Computed values

[LAK] GaVO4 (Cmmm), on the lattice of AlVO4: hole effective mass (harmonic mean over directions) = 1.659 m_0
[PBEsol] B₂NP (P3m1, trigonal): hole effective mass (harmonic mean over directions) = 0.322 m_0
[PBE] In₂N₄ScY (Cm, monoclinic), under +4.5% shear between [001] and [010] (remark: doubtful): hole effective mass (harmonic mean over directions) = 0.573 m_0
[GLLB-SC] ordered Hf₀.₅Zr₀.₅Sn₀.₅Ge₀.₅O₄ (Pm, monoclinic): hole effective mass (harmonic mean over directions) = 2.428 m_0
[r2SCAN] ordered GeS₀.₂Se₀.₂Te₀.₆ (Cm, monoclinic), under uniaxial strain of +3% in the [010] direction (remark: doubtful): hole effective mass (harmonic mean over directions) = 0.190 m_0
[PBEsol] GaInO₈Sc₂Si (Cm, monoclinic) (remark: doubtful): hole effective mass (harmonic mean over directions) = 2.945 m_0
[r2SCAN+D3(BJ)] SnGeSSe3 (P3m1): hole effective mass (harmonic mean over directions) = 0.436 m_0
[PBEsol] GeN₄Si₂ (P2₁/m, monoclinic), biaxially strained by +1.5% in the (001) plane: hole effective mass (harmonic mean over directions) = 1.078 m_0, direction-averaged in-plane stress σip (positive for tension) = 6.006 GPa
[revTPSS] ordered Hf₀.₅Zr₀.₅O₂ (Pmmn, orthorhombic) (remark: doubtful): hole effective mass (harmonic mean over directions) = 1.220 m_0
[revPBE] NbO₄Y (P2₁/c, monoclinic), under uniaxial strain of +1.2% in the [001] direction (remark: doubtful: the differences between the cells may be largely numerical noise or rounding): hole effective mass (harmonic mean over directions) = 5.601 m_0
[optB88-vdW] ordered W₀.₅Mo₀.₅SeTe (P3m1, trigonal), under 0.5 GPa pressure: hole effective mass (harmonic mean over directions) = 0.918 m_0
[PBEsol] CaCl2-type Br₂Ca, biaxially strained by -2.4% in the (100) plane: hole effective mass (harmonic mean over directions) = 0.895 m_0, strain-induced change in total energy = 4.077 meV per atom, direction-averaged in-plane stress σip (positive for tension) = -0.817 GPa
[PBEsol] HfWO5 (I4mm) (remark: doubtful): hole effective mass (harmonic mean over directions) = 1.556 m_0
[PBE] In2GeHfO7 (Cm) (remark: doubtful): hole effective mass (harmonic mean over directions) = 2.290 m_0
[WC] O₄ScTa (Cmmm, orthorhombic): hole effective mass (harmonic mean over directions) = 2.088 m_0
[PBEsol] MgMnTe₂ (Cm, monoclinic) (remark: doubtful): hole effective mass (harmonic mean over directions) = 0.855 m_0